First-principles data

| Crystal | System | Theory | Remark | Result |
|---|---|---|---|---|
| Ge(100)-(2×1), with one OH and one H on each dimer, and every OH on the same side of the row | gain peak (mostly the antisymmetric deformation of CH3 bonded to C) in the infrared difference spectrum (after less before, reacting groups only, field normal to the surface, 20 cm-1 line width) of the step O-H* + Hf(NEtMe)4 → O-Hf(NEtMe)3* + HNEtMe, 1.3 nm² cell | r2SCAN+rVV10 | the product may have lower forms | harm. freq. 1469 cm⁻¹ |
| Al0.75Sc0.25N:Ca (layered hexagonal, planarity enforced, Ca = 6.25% of cations, compensating V_N = 2.08% of N sites) | stress-free, one quasi-random Al33Sc12Ca3N47 cell | DFT-r2SCAN | not checked against measurements | unit-cell edge length a 3.446 Å; c 4.305 Å |
| H-covered 3C-SiC(001)-2×1 | reaction CH3(g) + H* → CH4(g) (abstraction by a radical) at a surface Si atom, 1.52 nm² cell | HSE06-D3(BJ)//r2SCAN+rVV10 | r2SCAN+rVV10 missed its lab check on barriers | ΔE‡ (from the adsorbed state) 0.17 eV; transition state energy with respect to the isolated reactants 0.00 eV; Eb,rev referenced to the adsorbed products 1.10 eV; overall barrier height, largest energy difference between any state and a later, higher one, counting desorption 0.17 eV |
| wurtzite Al0.67Sc0.33N(0001) capacitor with short-circuited Pd(111) electrodes | 8 cation planes thick, ordered alloy with zigzag chains of the rarer cation, fcc Pd strained to fit the film, abrupt single-domain model, planes counted from the interface that the polarization points away from | r2SCAN+rVV10 | not checked against measurements | g(EF) for cation layer 7 0.0095 per eV per cation; g(EF) for cation layer 8 0.016 per eV per cation |
| amorphous In-Ga-Zn oxide (In:Ga:Zn = 4:2:3) | Ga atom (neighbours O at 1.82, 1.87 and 1.89 Å; H at 1.58 Å; nearest metal Zn at 3.20 Å; 1.58 Å from the defect) at an O vacancy holding one H (charge -1; as H on metal; the missing O was bonded to 1 In, 1 Ga and 2 Zn; nearest metals In at 1.4 Å, In at 2.1 Å, In at 2.1 Å, Zn at 3.0 Å and Ga at 3.4 Å) | DFT-r2SCAN | not checked against measurements; a learned potential made the glass; metals trap two of the electrons, and in HSE06 such forms are almost never as stable as charge +1; without the cell's charged background, about 0.2 eV higher per unit of positive charge; with the core hole its sign may differ | initial-state gallium 1s core-electron binding energy minus its mean value in the film without defects 0.46 eV; initial-state Ga 1s core-level binding energy shift relative to the same atom in the defect-free structure -0.07 eV |
| a single W adatom on Ru(0001) under 3% of biaxial tension | - | r2SCAN+rVV10 | this method missed its lab check on metal adatoms | Ead, free-atom reference (negative for exothermic adsorption) -7.101 eV |
| reaction Ni(iPr-amd)2* → Ni(CH3CH(CH3)NC(CH3)NC(CH3)CH3)(iPr-amd)* + H* on Al/Ni-terminated NiAl(110) precovered with 21.9 Ni per nm² | 1.64 nm² cell, iPr-amd: N,N'-diisopropylacetamidinate | r2SCAN+rVV10//rev-vdW-DF2 | the same calculation in rev-vdW-DF2 missed its lab check on clean surfaces' barriers; the barrier may be far too high, as the path may not begin at the reactant's lowest pose; the surface itself rearranges; may include the slab's own magnetism; the clean surface was searched harder than the layer; it binds differently on the clean surface | change in apparent activation energy relative to the clean surface, both measured from the gas phase -1.85 eV |
| H/Si(110) surface, H-covered everywhere but the reaction site | reaction PH2C(CH3)3(g) → PH2* + C(CH3)3* (dissociative adsorption) at two bonded surface atoms (bare Si and bare Si), 1.25 nm² cell | r2SCAN+rVV10 | - | difference in zero-point energy between the product and the separated reactants (product minus reactants) 0.01 eV |
| single F-for-O substitution in a low-density model of amorphous InGaZnO4 at 5.24 g/cm³ | mean over sites | DD-PBE0 | a learned potential made the glass; not checked against measurements; some of its traps are shallow in r2SCAN, and may ionise in a larger cell | Ec − ε(1-/1+) 0.02 eV |
| pristine AlN(10-10) | surface Al atom (bonded to 3 N, and to S of the adsorbate; 0.1 Å below the adsorbate-free surface's top heavy atom) beside intact adsorbed EtSH, coverage 1.08 per nm² | r2SCAN ΔSCF on r2SCAN+rVV10 geometries | its lab check passed, but had no case like this; its calibration, in a metal, may not carry over; at best metastable, as a reacted form is lower | Al 2p3/2 binding energy (referenced to the vacuum level of the adsorbate-free surface, calibrated to one measured line) 77.94 eV |
| H⁺ fragment ion production via e⁻ + CF3CH2OH → CF3CHOH + H⁺ + 2e⁻ in the gas phase | parent molecule: 2,2,2-trifluoroethanol | r2SCAN-D4//ωB97X-D3(BJ) | - | minimum energy thermochemically required for the reaction at 0 K 17.43 eV |
| gas-phase ion-pair formation e⁻ + InMe3(NHMe2) → InMe2(NHMe2)⁺ + CH3⁻ + e⁻ | - | PBE0-D3(BJ)//ωB97X-D3(BJ) | not checked against measurements | minimum energy thermochemically required for the reaction at 0 K 7.72 eV |